First-principles data

Q: What does PET-OMat-S (machine-learned potential) give for TiTaHfAl9 (Fmm2)?
A: The frequency of the lowest Γ-point optical mode (negative values denote imaginary frequencies) is 89.34 cm-1.

Task: estimate the PET-OMat-S (machine-learned potential) result for Ca3Ag3PSb2 (P-6).
Answer: frequency of the lowest Γ-point optical mode (negative values denote imaginary frequencies) 55.40 cm-1

Task: estimate the LDA result for ZrTaSiN (R3m).
Answer: frequency of the lowest Γ-point optical mode (negative values denote imaginary frequencies) 127.0 cm-1

Task: estimate the GGA-PBEsol result for ordered Sn0.1Si0.4Ge0.5 (I-4m2).
Answer: frequency of the lowest Γ-point optical mode (negative values denote imaginary frequencies) 47.70 cm-1

Task: estimate the GGA-PBE result for HgMgSeTe (R3m) (remark: doubtful).
Answer: frequency of the lowest Γ-point optical mode (negative values denote imaginary frequencies) 18.79 cm-1

Q: What does GFN1-xTB (tight binding) give for ordered Ge0.125Si0.875 (Amm2) (+0.5% [001] uniaxial strain)?
A: The frequency of the lowest Γ-point optical mode (negative values denote imaginary frequencies) is 77.08 cm-1.

Q: What does GGA-PBE give for wurtzite InN?
A: The frequency of the lowest Γ-point optical mode (negative values denote imaginary frequencies) is 84.18 cm-1.

Task: estimate the Stillinger-Weber (force field) result for ordered CdSe0.5Te0.5 (P-4m2) (+3% biaxial strain in (001), no Poisson relaxation).
Answer: frequency of the lowest Γ-point optical mode (negative values denote imaginary frequencies) 86.79 cm-1

Task: estimate the GGA-PBEsol result for Cu3TeS3Cl (R3m) (+3% biaxial strain in (0001), no Poisson relaxation).
Answer: frequency of the lowest Γ-point optical mode (negative values denote imaginary frequencies) 65.97 cm-1

Task: estimate the GGA-PBE result for YGaO3 (R32) (same cell size and shape as YAlO3).
Answer: frequency of the lowest Γ-point optical mode (negative values denote imaginary frequencies) 132.5 cm-1

Task: estimate the GGA-PBE result for KLiTa2O6 (Pmm2).
Answer: frequency of the lowest Γ-point optical mode (negative values denote imaginary frequencies) 73.71 cm-1 and mean electronic dielectric constant ε∞ 4.830

Q: What does GGA-PBEsol give for LuYAl2O6 (Imm2) (same cell size and shape as LaYAl2O6)?
A: The frequency of the lowest Γ-point optical mode (negative values denote imaginary frequencies) is 45.61 cm-1, the mean electronic dielectric constant ε∞ is 4.253 and the long-wavelength index of refraction (isotropic average) is 2.062.

Task: estimate the SevenNet-0 (machine-learned potential) result for Tl2RbBiI6 (Fm-3m).
Answer: frequency of the lowest Γ-point optical mode (negative values denote imaginary frequencies) -27.91 cm-1

Task: estimate the LDA result for Se (P3121).
Answer: frequency of the lowest Γ-point optical mode (negative values denote imaginary frequencies) 135.7 cm-1

Task: estimate the SevenNet-0 (machine-learned potential) result for ordered Cd0.2Zn0.8O (I-4m2).
Answer: frequency of the lowest Γ-point optical mode (negative values denote imaginary frequencies) 62.24 cm-1

Task: estimate the GGA-PBEsol result for cubic CeO2.
Answer: frequency of the lowest Γ-point optical mode (negative values denote imaginary frequencies) 279.8 cm-1